Simulation summary

formula; space group; system; method; remark; result
copper; Fm-3m; extrinsic stacking fault (ESF) on (111); r2SCAN; not checked against measurements; "fault energy per unit area 52.7 mJ/m²; unrelaxed fault energy 52.9 mJ/m²"
intermediate in the aqueous cleavage of the Ge-Si bond of Ge(SiH3)(OH)2-SiH3 (a cluster model of SiGe) by HF with HCl; -; "3 further explicit waters, etchant at 1 mol/L, its parts already together, associative path; at this point: adduct"; ωB97M-V/SMD//B3LYP-D4; -; "bond order (Wiberg) of the Ge–Si linkage to the departing fragment 0.94; IAO atomic charge at the Ge centre 0.87 e; IAO charge q(Si) of the leaving atom 0.46 e; Ge–F Wiberg index for the newly created bond 0.49"
a-InGaZnO4 at a low density of 5.53 g/cm³; -; "In atom (bonded to 4 O; to 5 O without the defect; 2.64 Å from the defect) at an O vacancy holding one H (charge +1; as H on metal; the missing O was bonded to 3 In and 1 Ga; nearest metals Ga at 1.9 Å, In at 2.2 Å, In at 2.4 Å, In at 2.6 Å and Zn at 3.3 Å)"; r2SCAN; "not checked against measurements; a learned potential made the glass; includes a lasting rearrangement of the glass; without the cell's charged background, about 0.2 eV higher per unit of positive charge; with the core hole its sign may differ"; "ΔEB(In 1s, initial state) with respect to the pristine-film In average 0.17 eV; In 1s binding energy shift in the initial-state approximation, relative to the same atom without the defect 0.05 eV"
[TiCl(OH)(H2O)4]2+ (solvent: water); -; octahedral, singlet; B3LYP-D4/C-PCM with no outer waters; -; "d(O–H) of the most positively charged hydrogen 0.974 Å; E_ZPE 297.1 kJ mol⁻¹; number of atoms coordinated to Ti 6"
amorphous In-Ga-Zn-O (In:Ga:Zn = 3:1:2); -; "O atom (bonded to 3 In and 1 Zn; 2.86 Å from the defect) at an O vacancy holding one H (charge +1; as H on metal; the missing O was bonded to 3 In and 1 Zn; nearest metals Zn at 1.8 Å, In at 2.1 Å, In at 2.5 Å, In at 2.6 Å and Zn at 3.6 Å)"; LAK on r²SCAN geometries; "such values missed their lab check; a learned potential made the glass"; ¹⁷O quadrupolar coupling constant C_Q 4.12 MHz
magnesium oxide; Fm-3m; B–H complex (B_Mg–H_i), charge +2, Cs symmetry, local vibrational mode: the 3rd highest of 7; r2SCAN; its lab check passed, but had no case like this; "vibrational frequency in the harmonic approximation 1158 cm^-1; harmonic LVM frequency for ¹⁰B instead of ¹¹B at the defect B site 1199 cm^-1"
HfO2/nitrided SiO2 on Si(001); -; "Si atom (bonded to 4 O at 1.59 to 1.67 Å; 1.9 Å into the amorphous SiO2 from the SiO2/HfO2 interface nearest the channel's upper face) in a stack"; HSE06; one small model of the interface; ground-state IAO charge of Si 1.77 e
Cu2O(100) slab with 5.6 bridge-bonded OH per nm² (native Cu oxide model); -; reaction Mo(cht)(CO)3 → Mo(cht)(CO)2* + CO (Mo(cht)(CO)3 = tricarbonyl(cycloheptatriene)molybdenum), 1.43 nm² cell, gas at 10 Pa; transition-state theory on rev-vdW-DF2//r²SCAN+rVV10; this method missed its lab check on sticking probabilities; "Arrhenius activation energy referenced to the adsorbed state at 250 °C 1.48 eV; common logarithm of the forward reaction rate coefficient (per second, from the adsorbed state) at 250 °C -2.0; log10 of the back-reaction rate constant in s⁻¹ at 250 °C 8.0; log10 of the reaction probability per surface collision at 250 °C -13.6"
rock-salt Ga0.75Sc0.25N doped with 4.17 at.% In (cation basis); -; stress-free, one quasi-random Ga34Sc12In2N48 cell; r²SCAN+rVV10; this method missed its lab check; energy relative to the wurtzite-type (B4) structure 467.1 meV per formula unit
O2 on amorphous SiO2 with 4.1 Si-CH3 groups/nm²; -; coverage 0.69 per nm², intact; ωB97M-V//r²SCAN+rVV10; "not checked against measurements; one small patch, and a learned potential made the glass; at best metastable, as a reacted form is lower in r2SCAN+rVV10"; adsorption energy (negative if bound) -0.13 eV
an As dangling bond (backed by two Ga and one As) near the interface of Al2O3 on As-terminated GaAs(001); -; 1.6 Å into the GaAs from interface 2, the lower As-terminated (001) face of GaAs against Al2O3, total charge 0, reaction: As• + H2 → As-H + H; r²SCAN+rVV10; "one path at one site in one model; the bonds that change differ from those named; the released atom ends up bonded, not free; not checked against measurements"; Ea,rev 0.23 eV
gas-phase abstraction Ni(acac)2 + Cl → Ni(CH3C(O)CHC(CH2)O)(acac) + HCl; -; acac: acetylacetonate; ωB97X-D3(BJ); a ground state's spin is unsure; "r(C–H) of the reacting bond in the first reactant 1.10 Å; C–H Mayer bond order in the first reactant (reacting bond) 0.96; Hirshfeld charge of Ni in the first reactant 0.42 e; Hirshfeld charge of the reaction-site C atom in the first reactant -0.12 e"
interstitial hydrogen in amorphous indium gallium zinc oxide (In:Ga:Zn = 1:4:1); -; 174-atom sample no. 5; HISS + transition-state theory with r²SCAN prefactors; "a learned potential made the glass; the activation energy is too high, to judge by measurements; the highest saddle's energy is only estimated"; "effective activation energy of defect diffusion, charge state +1, 100 to 400 °C 1.63 eV; log10 of the diffusion pre-exponential factor D0 in cm²/s, charge state +1, 100 to 400 °C -1.0"
monoclinic hafnium oxide; P2_1/c; substitutional In on the Hf site, charge 0, spin 1/2, about C1 symmetry, nucleus: Hf with 7 O at 2.07 to 2.18 Å, 2.07 Å from the atom with the most spin; HSE06; a lower, rearranged state exists; "N↑ − N↓ in the atom's Voronoi cell -0.017 electrons; s contribution to the site's PAW-sphere spin magnetisation -0.001 electrons; atomic p spin population ρp (PAW sphere) -0.001 electrons; d-orbital spin population in the atom's PAW sphere -0.017 electrons"
amorphous In-Ga oxide (In:Ga = 3:1); -; "O atom (bonded to 2 In and 2 Ga; to 1 In and 2 Ga without the defect; 3.51 Å from the defect) at an O vacancy holding one H (charge +1; as H on metal; the missing O was bonded to 1 In and 2 Ga; nearest metals Ga at 1.8 Å, Ga at 2.2 Å, In at 2.3 Å, In at 3.2 Å and Ga at 3.2 Å)"; LAK on r²SCAN geometries; "such values missed their lab check; a learned potential made the glass"; ¹⁷O quadrupolar coupling constant C_Q -2.61 MHz
reaction HCN* → CN* + H* on tetragonal WSi2(112); -; -; non-spin-polarized r²SCAN+rVV10//rev-vdW-DF2 in VASP; "the same calculation in rev-vdW-DF2 missed its lab check; these minima needn't be the lowest"; "forward reaction barrier relative to the local minimum directly before the TS 0.790 eV; reverse activation energy relative to the adjacent product-side local minimum 1.217 eV"